Calculated properties

Ru (No. 194), random substitution of ruthenium by tungsten, N_defects/N_sites = 3.1/100, static ions, directional average
functional: PBEsol + Kubo-Greenwood
ρ_res: 4.5 μΩ-cm
specific residual resistivity of the defects ρ_0/c: 1.4 μΩ cm per % of sites

non-crystalline Ru₇₂Al₁₈C₁₀, simulated melt quench, clamped nuclei
functional: LDA + Kubo-Greenwood on PBEsol geometries
remark: the same calculation in r2SCAN missed its lab check on glasses; some light atoms bonded to each other; a learned potential made the glass
electrical resistivity in the T → 0 limit: 130 μΩ-cm

NiAl (No. 221), random substitution of aluminum by zirconium, mean over directions with stationary atoms, defect-to-lattice-site ratio 6.1:100, or 12% of the aluminum positions
functional: LDA + Kubo-Greenwood on PBEsol geometries
ρ_res: 49.8 μΩ-cm
specific residual resistivity of the defects ρ_0/c: 8.1 μΩ cm per % of sites

CaSi (No. 63), random substitution of silicon by calcium, mean over directions with stationary atoms, defect-to-lattice-site ratio 6.2:100, or 12% of the silicon positions
functional: r2SCAN + Kubo-Greenwood on PBEsol geometries
remark: the host has few or slow carriers, so it may be off severalfold; many defects may have changed form on relaxing
ρ_res: 298 μΩ-cm
specific residual resistivity of the defects ρ_0/c: 48 μΩ cm per % of sites

Ir (Fm-3m), randomly placed Ru atoms on Ir sites, 25.0 per 100 lattice sites, atoms at rest, averaged over directions
functional: r2SCAN + Kubo-Greenwood on PBEsol geometries
remark: spin-orbit coupling, which is left out, would probably raise it
ρ_res: 2.8 μΩ-cm
specific residual resistivity of the defects ρ_0/c: 0.11 μΩ cm per % of sites

Al (No. 225), random substitution of aluminum by fluorine, N_defects/N_sites = 5.8/100, static ions, directional average
functional: r2SCAN + Kubo-Greenwood on PBEsol geometries
remark: many defects may have changed form on relaxing
ρ_res: 21.3 μΩ-cm
specific residual resistivity of the defects ρ_0/c: 3.7 μΩ cm per % of sites

FeSi2 (P4/mmm), antisite disorder, long-range order parameter 0.74, where 1 is ordered and 0 random, begun with parallel moments, atoms at rest, averaged over directions, two spin channels in parallel
functional: LDA + Kubo-Greenwood on PBEsol geometries
remark: not checked against measurements; spin mixing could raise it; the true value may be far higher, owing to localization; the host has few or slow carriers, so it may be off severalfold; not fully relaxed
ρ_res: 330 μΩ-cm

NiSi (No. 62), random substitution of silicon by indium, mean over directions with stationary atoms, defect-to-lattice-site ratio 3.1:100, or 6% of the silicon positions
functional: LDA + Kubo-Greenwood on PBEsol geometries
remark: the extrapolation to zero broadening is over 20% unsure
ρ_res: 11.3 μΩ-cm
specific residual resistivity of the defects ρ_0/c: 3.6 μΩ cm per % of sites